Calculated properties

According to DFT (r2SCAN), YBaNa3O4 (Cm) has a formation energy from the elements of -2.36 eV per atom.

According to HSE (33% exact exchange) defect energies in mass action, GaP:Mg ([Mg] = 10^16.8 cm⁻³, growth temperature 850 °C, anion share 0.8) has a common logarithm of the number of holes per cubic centimeter of 16.78 and a μ − μ<sub>sat</sub> of -0.562 eV.

At the DFT (r2SCAN) level, KLaCu<sub>2</sub>Sb<sub>2</sub> (P-3m1) shows a net magnetic moment μ of 0.00 μ_B/atom.

According to DFT (r2SCAN), double perovskite Ca<sub>2</sub>MgTeO<sub>6</sub> has an average volume per atom of 11.7 Å^3/atom.

According to BEEF-vdW, Ba<sub>5</sub>Nb<sub>2</sub>O<sub>10</sub> (C2) has an average volume per atom of 17.4 Å^3/atom.

At the DFT (r2SCAN) level, the YbRhGe (101) surface (Pnma) shows a vacuum work function of 2.84 eV.

At the DFT (r2SCAN) level, LaInO<sub>2</sub> (R-3m) shows a net magnetic moment μ of 0.00 μ_B/atom.

According to DFT (PBE), the CsPtSi (001) surface (P4/nmm) has a specific surface energy of 0.06 J/m².

According to DFT (r2SCAN), HfO2: monoclinic HfO2 with 1 Cu, 1 F and 1 H added, and 1 O removed, in charge state +1, structure 11ff0f has an energy change from the start of -1.40 eV.

At the r2SCAN+rVV10 level, KIrTe2 (R-3m) shows a net magnetic moment μ of 0.00 μ_B/atom.

At the DFT (r2SCAN) level, the ScCuPb (10-12) surface (P6<sub>3</sub>mc) (remark: on the Cu side of (10−12), nearest to Cu) shows a r2SCAN energy of CH<sub>4</sub> fragments coadsorbed on neighboring sites of -0.86 eV.

According to G₀W₀@HSE06, Ag3NbTe4 (P-43m) (start: HSE06) has a min. E<sub>g</sub>^dir (G0W0, HSE06 start) of 2.33 eV and a minimum direct gap minus fundamental gap (G0W0 on HSE06) of 0.39 eV.